Calculated properties

Q: What does HSE06 give for B3AlN3As in Amm2 (at 1.5 GPa)?
A: The lowest ω_opt(Γ) (< 0 if imaginary) is -153.6 1/cm.

Task: estimate the PBEsol result for Ca2SrTi2O7 in I4/mmm (on the lattice of Ca2SrHf2O7).
Answer: lowest ω_opt(Γ) (< 0 if imaginary) -230.5 1/cm, direction-averaged optical dielectric constant 5.479, polarization-averaged long-wavelength refractive index 2.341 and birefringence (ne − no) -0.026

Q: What does r²SCAN+D3(BJ) give for pyrite-type SiN2 (under uniaxial strain of +1% in the [110] direction)?
A: The lowest ω_opt(Γ) (< 0 if imaginary) is 416.7 1/cm, the direction-averaged optical dielectric constant is 5.201 and the polarization-averaged long-wavelength refractive index is 2.281.

Q: What does MACE-MPA-0 (machine-learned potential) give for WSi3C4 in Amm2 (-4.5% biaxial strain in the (001) plane)?
A: The lowest ω_opt(Γ) (< 0 if imaginary) is 134.4 1/cm.

Q: What does r2SCAN give for In3PSb2 in Pmm2?
A: The lowest ω_opt(Γ) (< 0 if imaginary) is 35.14 1/cm, the mean κ_lat (T = 300 K) is 9.401 W/(m·K) and the isotopically pure lattice thermal conductivity κ_pure at room temperature, averaged over x, y and z is 9.433 W/(m·K).

Task: estimate the r2SCAN result for CsRbS in F-43m.
Answer: lowest ω_opt(Γ) (< 0 if imaginary) 70.90 1/cm

Q: What does r2SCAN give for GaAu in P63/mmc?
A: The lowest ω_opt(Γ) (< 0 if imaginary) is 45.01 1/cm.

Q: What does HSE06 give for Fe2RuOsP8 in C2/m?
A: The lowest ω_opt(Γ) (< 0 if imaginary) is 127.7 1/cm.